DFT results

A C dopant on a N site (C$_{\mathrm{N}}$) (next to 1 Li, 1 Nb and 4 Sc) in LiSc$_2$NbN$_4$ (lithium scandium niobium nitride) (Fmm2, no. 42) (1 out of 16) was studied in MACE-MPA-0 (machine-learned potential), where its substitution energy E$_{sub}$ equals 3.12 eV.
Within r²SCAN+rVV10, a C dopant on an O site (C$_{\mathrm{O}}$) (next to 2 Mg and 2 Ti) in pseudobrookite-type MgTi$_2$O$_5$ (1 out of 30) is found to have a substitution energy E$_{sub}$ of 9.22 eV.
S substituting for C (next to 1 Cr and 5 Mo) in Mo5CrC6 (Imm2) (1 in 12) was studied in HSE06 hybrid DFT, where its substitution energy E$_{sub}$ equals 0.12 eV.
Within DFT (PBEsol), a Cr dopant on a Ni site (Cr$_{\mathrm{Ni}}$) (site 1 of 2) in Ni$_3$GeS$_4$ (I-42m, no. 121) (1 out of 12) is found to have a substitution energy E$_{sub}$ of 0.41 eV.
A Pt dopant on a Nb site (Pt$_{\mathrm{Nb}}$) (site 2 of 2) in NbSe$_2$ (niobium selenide) (P6$_3$/mmc, no. 194) (1 out of 16) was studied in optB86b-vdW (remark: doubtful: it includes the strain energy of another functional's geometry), where its substitution energy E$_{sub}$ equals 2.15 eV.
An Au dopant on a Pt site (Au$_{\mathrm{Pt}}$) (site 3 of 4) in Hf-Pt-Sn compound HfPt$_9$Sn$_2$ (P4/mmm, no. 123) (1 out of 36) was studied in optB88-vdW (remark: doubtful: it includes the strain energy of another functional's geometry), where its substitution energy E$_{sub}$ equals 0.55 eV.
A Cl dopant on a S site (Cl$_{\mathrm{S}}$) in AgCuHgSiS$_4$ (I-4, no. 82) (1 out of 16) was studied in PET-OMat-S+D3(BJ) (machine-learned potential), where its substitution energy E$_{sub}$ equals 0.15 eV.
A Sc dopant on a Hf site (Sc$_{\mathrm{Hf}}$) in Hf-Zr-Bi compound HfZr$_3$Bi$_4$ (Pmmn, no. 59) (1 out of 4) was studied in DFT (PBEsol), where its substitution energy E$_{sub}$ equals -0.68 eV.
Within BEEF-vdW, an As dopant on a Se site (As$_{\mathrm{Se}}$) in TiPt$_2$S$_5$Se (P3m1, no. 156) (1 out of 4) (remark: doubtful: it relaxed to a cell whose proportions differ from the given one's by over 8%) is found to have a substitution energy E$_{sub}$ of 1.65 eV.
Within r2SCAN meta-GGA, a W dopant on a Nb site (W$_{\mathrm{Nb}}$) (site 1 of 4) in Ta$_2$Nb$_4$As$_3$P$_3$ (Cm, no. 8) (1 out of 12) is found to have a substitution energy E$_{sub}$ of 1.44 eV.
V substituting for W (site 2 of 2) in Ta2W3C5 (Cm) (1 in 9) was studied in r2SCAN meta-GGA, where its substitution energy E$_{sub}$ equals 0.29 eV.
Within r2SCAN meta-GGA, Sn substituting for Ti in D019 Ti3In (P63/mmc) (1 in 18) is found to have a substitution energy E$_{sub}$ of 0.03 eV.
Within r²SCAN+D3(BJ), an Al dopant on a Ga site (Al$_{\mathrm{Ga}}$) (site 4 of 6) in Ga$_2$PSb (P1, no. 1) (1 out of 12) (remark: doubtful: it includes the strain energy of another functional's geometry) is found to have a substitution energy E$_{sub}$ of -0.21 eV.
A W dopant on a Co site (W$_{\mathrm{Co}}$) in B20 CoSi (1 out of 16) was studied in WC (remark: doubtful: it includes the strain energy of another functional's geometry), where its substitution energy E$_{sub}$ equals 2.64 eV.
An Al dopant on a Ge site (Al$_{\mathrm{Ge}}$) (site 2 of 2) in V$_{12}$SnGe$_3$ (vanadium tin germanide) (Pmmm, no. 47) (1 out of 6) was studied in r2SCAN meta-GGA, where its substitution energy E$_{sub}$ equals 0.83 eV.
Within r2SCAN meta-GGA, a Sn dopant on a Sb site (Sn$_{\mathrm{Sb}}$) (site 3 of 3) in Mo$_2$Sb$_3$ (molybdenum antimonide) (C2/m, no. 12) (1 out of 18) is found to have a substitution energy E$_{sub}$ of 0.10 eV.
Within PET-OMat-S (machine-learned potential), a Mn dopant on a Ni site (Mn$_{\mathrm{Ni}}$) in YRh$_2$NiB (yttrium rhodium nickel boride) (P2/m, no. 10) (1 out of 6) is found to have a substitution energy E$_{sub}$ of 0.83 eV.
A Sn dopant on an In site (Sn$_{\mathrm{In}}$) in Mg-Ag-In compound Mg$_2$Ag$_2$In (P4/mbm, no. 127) (1 out of 6) was studied in MS-B86bl (remark: doubtful: it includes the strain energy of another functional's geometry), where its substitution energy E$_{sub}$ equals 0.07 eV.
Within SOGGA, a Sn dopant on a Si site (Sn$_{\mathrm{Si}}$) in SrPt$_3$Si$_2$ (strontium platinum silicide) (P6/mmm, no. 191) (1 out of 12) (remark: doubtful: it includes the strain energy of another functional's geometry) is found to have a substitution energy E$_{sub}$ of 0.90 eV.
Within r²SCAN+SOC, a C dopant on a N site (C$_{\mathrm{N}}$) in Ti$_4$SnSiN$_2$ (P-6m2, no. 187) (1 out of 8) is found to have a substitution energy E$_{sub}$ of 1.32 eV.
Within DFT-LDA, a Mg dopant on an Al site (Mg$_{\mathrm{Al}}$) in AlSBr (C2/m, no. 12) (1 out of 12) (remark: doubtful: it includes the strain energy of another functional's geometry) is found to have a substitution energy E$_{sub}$ of 1.33 eV.
Within WC, a Hf dopant on a Mg site (Hf$_{\mathrm{Mg}}$) in wurtzite MgTe (P6$_3$mc, no. 186) (1 out of 18) (remark: doubtful: it includes the strain energy of another functional's geometry) is found to have a substitution energy E$_{sub}$ of 3.28 eV.
Zn substituting for Cu in CaCuO2 (P4/mmm) (1 in 8) was studied in DFT (PBEsol), where its substitution energy E$_{sub}$ equals -0.93 eV.
Within MACE-MPA-0+D3(BJ) (machine-learned potential), a S dopant on an O site (S$_{\mathrm{O}}$) (5-fold site) in Ba$_2$LaNbO$_6$ (barium lanthanum niobium oxide) (C2/m, no. 12) (1 out of 24) is found to have a substitution energy E$_{sub}$ of 2.94 eV.
Within vdW-DF-C09, a Ca dopant on a Mg site (Ca$_{\mathrm{Mg}}$) (6-fold site) in Mg$_2$PdO$_4$ (magnesium palladium oxide) (Imma, no. 74) (1 out of 16) (remark: doubtful: it includes the strain energy of another functional's geometry) is found to have a substitution energy E$_{sub}$ of -0.04 eV.
Within MACE-MPA-0 (machine-learned potential), an Y dopant on a Ba site (Y$_{\mathrm{Ba}}$) in BaTeSe$_2$ (P4mm, no. 99) (1 out of 8) is found to have a substitution energy E$_{sub}$ of 0.81 eV.
V substituting for Mo in MoP2 (Cmc21) (1 in 12) was studied in HSE06 hybrid DFT, where its substitution energy E$_{sub}$ equals -0.03 eV.
Within r2SCAN meta-GGA, a Ta dopant on a Sc site (Ta$_{\mathrm{Sc}}$) in Sc-Ga-Al compound ScGaAl (P-6m2, no. 187) (1 out of 12) (remark: doubtful) is found to have a substitution energy E$_{sub}$ of 1.77 eV.
Within r²SCAN+SOC, a P dopant on a C site (P$_{\mathrm{C}}$) (next to 3 Si and 1 W) in WSi$_5$C$_6$ (P2, no. 3) (1 out of 12) (remark: doubtful: it includes the strain energy of another functional's geometry) is found to have a substitution energy E$_{sub}$ of 0.96 eV.
In substituting for Ge (site 2 of 2) in MnFe2Ge3 (Cmmm) (1 in 18) was studied in DFT-LDA (remark: doubtful: it includes the strain energy of another functional's geometry), where its substitution energy E$_{sub}$ equals 0.74 eV.
Within SCAN, a Li dopant on a Na site (Li$_{\mathrm{Na}}$) in NaO$_4$I (C2/c, no. 15) (1 out of 4) (remark: doubtful: it includes the strain energy of another functional's geometry) is found to have a substitution energy E$_{sub}$ of 0.26 eV.
Within DFT-LDA, a Ru dopant on a Co site (Ru$_{\mathrm{Co}}$) in Ir-Co compound Ir$_3$Co (P-6m2, no. 187) (1 out of 9) (remark: doubtful: it includes the strain energy of another functional's geometry) is found to have a substitution energy E$_{sub}$ of -0.01 eV.